According to PBEsol, the Ru monomer on Ta(110) with a quarter of the first-layer atoms replaced by Ti (remark: the added element's arrangement is assumed) has a distance to the nearest Ta atom (at the easiest hop's saddle) of 2.36 Å, a height above the clean surface's outermost atom (at the easiest hop's saddle) of 1.76 Å, a Bader charge (at the easiest hop's saddle) of -0.88 e and a magnitude of its Hirshfeld spin moment (at the easiest hop's saddle) of 0.00 μB.